Calculated properties

TiN(111) with a full next-N-site layer of O, one in three of them bearing H, band of the antisymmetric Ti-O stretch of OH bonded to three Ti (8 modes per cell), 0.9 nm² cell
functional: DFT (PBEsol)
remark: such values missed their lab check in r2SCAN+rVV10; an idealized termination
harmonic band position averaged over modes with intensities as weights: 343 1/cm